DFT results

HSE06 + Boltzmann transport with a constant mean free path run on LaAu (Pnma), r2SCAN-relaxed structure, b < c < a (remark: the same calculation in r2SCAN missed its lab check) finished: apparent carrier density from the size of the mean Hall coefficient at 295 K = 1.55 ×10²² cm⁻³, Hall mobility at 295 K per nm of mean free path = 1.48 cm²/(V s)